## cubic Na3S4Sb
DFT-r2SCAN results
mass per unit volume: 2.87 g/cm3
energy relative to the most stable decomposition products: 5 meV/atom
cohesive energy of the solid: 3.13 eV atom⁻¹

## rhombohedral CsLaTe2 in R-3m
r²SCAN+rVV10 results
mass per unit volume: 5.10 g/cm3
energy relative to the most stable decomposition products: -110 meV/atom
cohesive energy of the solid: 4.26 eV atom⁻¹

## Rb3CuC4 in C2/m
DFT-HSE06 results
enthalpy of formation: 0.3 eV atom⁻¹

## orthorhombic Pd2V in Immm
DFT-r2SCAN results
bulk modulus B0: 179 GPa

## Co2WCl7 in P2/c
r²SCAN+U results
maximum local magnetic moment: 2.68 μ_B

## orthorhombic O2PbPd in Imma
DFT-PBE results
shear modulus G: 21 GPa
elastic modulus (E): 59 GPa

## hexagonal Al9BaFe2 in P6/mmm
DFT-r2SCAN results
enthalpy of formation: -0.3 eV atom⁻¹

## tetragonal Ag2BLaS4 in I-42m
DFT-r2SCAN results
enthalpy of formation: -1.0 eV atom⁻¹